[DFT (PBEsol)] Co5NiPt3 (P31m): mixing energy relative to Ni2Pt and Co2Pt in the P-3m1 structure = -3.030 meV per atom, polycrystalline Poisson's ratio ν (Hill average) = 0.297, vL (polycrystal) = 5.377 km/s, polycrystalline shear wave velocity = 2.891 km/s, elastic-constant Debye temperature TD = 416.1 K